{"compound": "Y4AsBi3", "space_group": "Cmmm", "method": "HSE06", "volume [Å³/atom]": 29.6}
{"compound": "tetragonal LaHgSbO", "space_group": "No. 129", "method": "r2SCAN", "lowest optical phonon at the zone centre (negative if imaginary) [cm⁻¹]": 32.57}
{"compound": "SnSTe", "space_group": "C2/m", "system": "-1.6% biaxial strain in the (100) plane", "method": "rev-vdW-DF2", "density of states within about 0.2 eV of the Fermi level [states/eV per atom]": 0.227, "energy relative to the unstrained cell [meV/atom]": 3.842, "mean in-plane stress, positive in tension [GPa]": -1.421}
{"compound": "Nb11Os", "space_group": "Immm", "method": "r2SCAN", "remark": "without LO-TO splitting", "highest zone-center phonon frequency [cm-1]": 238}